harmonic transition-state theory on optB88-vdW//rev-vdW-DF2 predicts that CH3CH2CH* → CH3CH2C* + H* on C49 TiSi2(021) (Si-terminated, a < c < b setting) (remark: the same calculation in rev-vdW-DF2 missed its lab check on barriers) has a log10 of the forward rate constant in s⁻¹ (200 °C) of 6.6, a log10 of the forward rate constant in s⁻¹ (300 °C) of 7.7, a log10 of the forward rate constant in s⁻¹ (400 °C) of 8.5 and a log10 of the backward rate constant in s⁻¹ (300 °C, per site at unit coverages) of 4.5.
r²SCAN+rVV10 predicts that the reaction Si2H6 → SiH2(SiH3)* + H* (opening one of the surface's Si-Si bonds) on Si(110):H with one Si–H bond per top-layer atom (simulation cell cross-section 1.25 nm²) has a length of the new Si-Si bond in the product of 2.36 Å and a length of the new H-Si bond in the product of 1.49 Å.